HSEsol run on tetragonal ordered K0.5Na0.5LiSe (P4mm) finished: computed widest band gap in the vicinity of the Fermi level = 2.993 eV, computed occupied-unoccupied gap = 2.993 eV